Computed values

According to HSE06, orthorhombic Fe3RuZn12 (Amm2) (remark: not the ground state) has a density of states within about 0.4 eV of the Fermi energy of 0.238 states/eV per atom, a spin polarisation near the Fermi level of 1.58 % and a maximum local spin moment of 2.811 μ_B. At the EAM (force field) level, Ta2Fe3Co (P63/mmc) shows a volume per atom of 13.0 A^3/atom.